{"compound": "near-interface Ga dangling bond backed by three N, SiO₂ on the polar faces of Al₀.₂₅Ga₀.₇₅N", "system": "0.6 Å into the Al0.25Ga0.75N from interface 1, the metal face, (0001), of Al0.25Ga0.75N against SiO2, total charge 0, reaction: among the atoms of Ga-H + H′2, a step that breaks Ga-H and H-H and forms Ga-O and H-H", "method": "r2SCAN+rVV10", "remark": "one path at one site in one model; a more direct path may be much lower; the H2 is bound to the site; the products have a lower arrangement; not checked against measurements", "Ea,rev [eV]": 0.07}
{"compound": "hydrogen-covered germanium (001) 2×1 surface", "system": "reaction GeH3SiH3(g) + H* → GeH3* + SiH4(g) (exchange with a surface group; the two bonds swap partners) at a surface Sn atom next to Ge, 2.56 nm² supercell", "method": "ωB97M-V//r2SCAN+rVV10", "remark": "not checked against measurements; the path's product lies well above the lowest", "reverse reaction barrier relative to the adsorbed product state [eV]": 1.14}
{"compound": "single-silanol-terminated (101) surface of α-cristobalite SiO₂ with a hydroxyl density of 4.9 nm⁻²", "system": "etch step (*NH)SiF2(CH3) + HCl(g) → *NH2 + SiClF2(CH3)(g) (HCl breaking the last Si-N back bond), cell area 1.63 nm²", "method": "RPBE//r2SCAN+rVV10", "remark": "r2SCAN+rVV10 missed its lab check on barriers; a higher saddle may lie on the way; the saddle covers only a later part of the step; the saddle covers only part of the step", "activation energy of the reverse reaction starting from the adsorbed products [eV]": 0.84}
{"compound": "bare GaP(110) slab", "system": "etch step *GaF2 + F2(g) → *GaF2-F + F (on 1 P), where F is shared with Ga (F2 splitting its F-F bond; once the site has reacted with 2 F2), cell area 1.25 nm²", "method": "rev-vdW-DF2//r2SCAN+rVV10", "remark": "not checked against measurements; a barrierless path may exist; a higher saddle may lie on the way; a lower path may exist; a surface atom is also pulled from its site; the molecule first splits at other atoms; the saddle covers only a later part of the step; the saddle covers only part of the step", "Ea,rev [eV]": 0.09}
{"compound": "dangling bond on a germanium atom with two Ge and one O nearest neighbors, in the vicinity of the SiO₂/Ge(001) interface", "system": "0.6 Å into the Ge from interface 1, total charge 0, reaction: Ge• + NH3 → Ge-NH2 + H", "method": "r2SCAN+rVV10", "remark": "one path at one site in one model; the bonds that change differ from those named; the released atom ends up bonded, not free; not checked against measurements", "Ea,rev [eV]": 0.36}
{"compound": "4H-SiC(000-1), with one F on each top C atom", "system": "etch step F(g) → F (on its neighbour Si), with the surface's C-Si parted (the first reaction of F• near the C-Si back bond of (*Si)3CF), 0.98 nm² cell", "method": "HSE06-D3(BJ)//r2SCAN+rVV10", "remark": "this method missed its lab check on barriers; another bond may react more easily; its electronic state is in doubt; on the hexagonally stacked one of this polytype's two terraces; semilocal DFT tends to lower or remove radicals' barriers", "reverse reaction barrier [eV]": 1.64}
{"compound": "bare (001) face of tetragonal-phase SrTiO₃, terminated by a SrO plane", "system": "etch step SF4(g) → F (on 2 Sr) + F (on 3 Sr and 1 Ti) + SF2 (on 2 O and 2 Sr), with the surface's Ti-O, Sr-O and Sr-O parted (SF4 breaking its S-F bond), 1.21 nm² supercell", "method": "r2SCAN+rVV10", "remark": "not checked against measurements; the path starts from an adduct; the saddle covers only a later part of the step; the saddle covers only part of the step", "reverse reaction barrier [eV]": 2.00}
{"compound": "an N vacancy near the interface of SiO2 on the polar faces of GaN", "system": "3.9 Å into the GaN from interface 1, the Ga face, (0001), of GaN against SiO2, total charge +1, reaction: the N vacancy + H2 → 2 H on its cations", "method": "HISS", "remark": "one path at one site in one model; the H2 is bound to the site; the products have a lower arrangement; not checked against measurements", "Ea,rev [eV]": 2.22, "reaction energy [eV]": -2.10}
{"compound": "hydroxylated α-Al2O3(0001), with 15.3 bridging OH per nm²", "system": "reaction O-H* + Ti(C5Me5)(OMe)3 → O-Ti(C5Me5)(OMe)2* + MeOH (first ligand exchange), 1.37 nm² cell", "method": "HSE06-D3(BJ)//r2SCAN+rVV10", "remark": "r2SCAN+rVV10 missed its lab check on barriers; other bonds change too", "reverse barrier height measured from the adsorbed product state [eV]": 1.06}
{"compound": "clean (2×2)-reconstructed GaN(0001) with gallium adatoms", "system": "reaction Al(CH3)3(g) → Al(CH3)2* + CH3* (dissociative adsorption; Al(CH3)2 goes to the Ga rest atom and CH3 to the Ga adatom) at an adatom and the nearest rest atom (bare Ga and bare Ga), 1.05 nm² supercell", "method": "ωB97M-V//r2SCAN+rVV10", "remark": "r2SCAN+rVV10 missed its lab check on barriers; a higher saddle may lie on the way; the saddle covers only a later part of the step; the saddle covers only part of the step", "Ea,rev [eV]": 0.19}
{"compound": "bare (110) surface of rutile GeO₂", "system": "etch step *GeCl2 + HCl(g) → *GeCl2-Cl + H (on 1 O) (HCl splitting its H-Cl bond; once the site has reacted with 2 HCl), cell area 1.07 nm²", "method": "RPBE//r2SCAN+rVV10", "remark": "not checked against measurements; other bonds change too; sensitive to the slab's thickness", "Ea,rev [eV]": 1.48}
{"compound": "O vacancy in the interfacial region between an amorphous Al₂O₃ film and the SnO(001) substrate", "system": "1.7 Å into the amorphous Al2O3 from interface 1, total charge +1, reaction: H in the O vacancy → the vacancy + H on a nearby anion", "method": "HISS", "remark": "one path at one site in one model; the products have a lower arrangement; not checked against measurements", "Ea,rev [eV]": 0.58, "reaction energy [eV]": 1.89}
{"compound": "clean (111) surface of Ir", "system": "reaction F* + SiMe3* → SiMe3F (ligand's removal by a reducing agent's fragment; following SiMe3F → SiMe3* + F*; the grafted Si is bonded to one Ir of the surface), 1.02 nm² supercell", "method": "rev-vdW-DF2//r2SCAN+rVV10", "remark": "not checked against measurements; other bonds change too", "reverse reaction barrier relative to the adsorbed product state [eV]": 1.10}
{"compound": "non-crystalline Si₂N₂O with functional groups at areal densities of 1.7 nm⁻² (NH₂), 3.4 nm⁻² (OH) and 3.4 nm⁻² (NH)", "system": "etch step (*N)(*O)2Si(NH2) + HCl(g) → (*N)(*O)2SiCl + NH3(g) (HCl replacing NH2), Si site with initial bond lengths Si-O 1.63, 1.64 Å and Si-N 1.71, 1.72 Å, breaking the 1.71 Å bond, 1.18 nm² cell", "method": "HSE06-D3(BJ)//r2SCAN+rVV10", "remark": "r2SCAN+rVV10 missed its lab check on barriers; a higher saddle may lie on the way; its edge-sharing tetrahedra may be unusually reactive; one patch of a glass that a learned potential made; one site of one small amorphous model; the saddle covers only a later part of the step; the saddle covers only part of the step; the surface is metastable, as it has a lower form", "activation energy of the reverse reaction starting from the adsorbed products [eV]": 0.87}
{"compound": "Si dangling bond bonded to two O atoms and one Si atom near the interface between SiO₂ and Si(111)", "system": "1.4 Å into the amorphous SiO2 from interface 1, total charge 0, reaction: Si-H → bare Si + H in a nearby bond", "method": "RPBE", "remark": "one path at one site in one model; the end is hardly a minimum; the products have a lower arrangement; the same calculation in HSE06 missed its lab check", "Ea,rev [eV]": 0.00, "reaction energy [eV]": 3.19}
{"compound": "near-interface oxygen vacancy in a-Al₂O₃/a-SiO₂", "system": "2.1 Å into the amorphous Al2O3 from interface 1, total charge +2, reaction: H in the O vacancy + H on a nearby anion → the vacancy + H2", "method": "HISS", "remark": "one path at one site in one model; an end point may not be fully relaxed; may include a change elsewhere in the stack; not checked against measurements", "Ea,rev [eV]": 1.13}